Simulation summary

Crystal; Space group; Functional; Cu spin moment magnitude (with SOC) [μ_B]
Tl-2201 (Tl2Ba2CuO6); #139; DFT (r2SCAN); 0.46